At the r2SCAN level, the (0001) face of rhombohedral AlCu6 (space group R-3m, #166) (d_slab = 14.3 Å) (remark: doubtful) shows an electron work function of 4.85 eV.
At the r2SCAN level, rhombohedral InRbS2 (space group R-3m, #166) (remark: doubtful) shows a reciprocal of the direction-averaged inverse hole effective mass of 0.716 m0.